Simulation summary

| Crystal | Space group | Functional | Average Bader volume per V atom [Å3] | Average Bader volume per Si atom [Å3] | Average Bader volume per C atom [Å3] |
|---|---|---|---|---|---|
| V3SiC2 | P63/mmc | r²SCAN | 8.3 | 17.0 | 10.4 |